Crystal; Symmetry; Case; Method; Remark; DOS within ~0.2 eV of EF [states/eV per atom]
Sr2Pt3AuGa4; P-4m2; on the lattice of Sr2Pt3AuSn4; DFT-PBEsol; doubtful; 0.490
MgY2Ni4Si3; P-4m2; -; HSE12; -; 0.319